Simulation summary

beta-Si3N4 (P63/m), interstitial Fe, net spin 4 μB at charge +2 and 3 μB at charge +1 by r2SCAN meta-GGA (remark: such values missed their lab check) -> spectral width of the emission at T = 0 K (e⁻ capture, initial q = +2) 0.53 eV